Compound & Space group & Case & Theory & Remark & Result & experiment \\
\hline
WSiO5 & Pnma & (100) facet & r²SCAN & - & specific surface energy 1.25 J/m² & - \\
Mn5Ti3Ge2O20 & P2/c & - & r2SCAN+U with the gap of HSE06, with independent particles & - & extinction coefficient k of the film at 248 nm 1.56; film n at 248 nm 3.08 & - \\
KNaLiAs & P-3m1 & - & r²SCAN & - & density 2.36 g/cc; energy relative to the most stable decomposition products 33 meV atom⁻¹; atomisation energy per atom 2.19 eV per atom & - \\
Ti2Mo2C3 & C2/m & spin-orbit: if heavy & isotropic Eliashberg theory in r2SCAN & - & isotropic Migdal–Eliashberg critical temperature 0.2 K & - \\
La3Ti2Ge2Si2N11 & P42bc & - & r2SCAN, on the structure from r2SCAN & - & electronic contribution to the dielectric constant (r2SCAN) 5.96 & - \\
germanium diarsenide (GeAs2) & Pmc2_1 & - & r²SCAN & - & formation energy -0.06 eV per atom & - \\
Tl2ZnSiTe4 & I-42m & - & r²SCAN & - & formation energy -0.36 eV per atom & - \\
Mg2HgTe3 & Cc & - & r2SCAN+rVV10 & - & density 5.17 g/cc; energy relative to the most stable decomposition products 12 meV atom⁻¹; atomisation energy per atom 2.69 eV per atom & - \\
tetragonal InTe & I4/mcm & - & Boltzmann transport with scattering in proportion to the density of states (r2SCAN's bands fitted to HSE06's, with spin-orbit coupling) & - & thermopower of the undoped material at 300 K with DOS-proportional scattering 62 μV/K; Seebeck coefficient α with DOS-proportional scattering at an n-type carrier density of 10²⁰ cm⁻³ and 300 K -61 μV/K; thermopower at p = 10²⁰ cm⁻³ and T = 300 K with a scattering rate proportional to the density of states 28 μV/K & - \\
Bi2Cu3PdO7 & P2/m & (10-2) facet & r²SCAN & may be polar & specific surface energy 0.76 J/m² & - \\
Ba3Pt & Pnma & - & r²SCAN & - & V/N 45.2 Å3/atom & - \\
NaIn2N2 & R-3m & - & r2SCAN+rVV10 & - & magnetic moment per atom 0.00 Bohr magnetons per atom & - \\
dimagnesium silicate (Mg2SiO4) & R-3 & - & r2SCAN, Reuss's bound at 300 K & - & bulk modulus in the Reuss approximation at T = 300 K from the r2SCAN meta-GGA 113.3 GPa & Mg2SiO4 (orthorhombic): bulk modulus 129 GPa (single crystal, adiabatic, ultrasonic) \\
Nd2BiO2 & Cmce & - & r2SCAN+rVV10 & 4f levels left out & calculated minimum direct band gap 0.52 eV & - \\
CaYTe2 & P4/nmm & - & r²SCAN & - & compression modulus 52 GPa & - \\
V3B4 & P42/nmc & - & r²SCAN & - & electrical resistivity due to phonon scattering at 300 K in the direction of highest conductivity, calculated with r²SCAN 12.44 μΩ cm & - \\